{"formula": "corundum-type Co₄Nb₂O₉", "xc": "PBE0", "calculated minimum vertical gap between the valence and conduction bands [eV]": 4.21}
{"formula": "ZnAs", "sg": "#61", "case": "on the r2SCAN structure", "xc": "HSE06", "calculated minimum vertical gap between the valence and conduction bands [eV]": 1.39}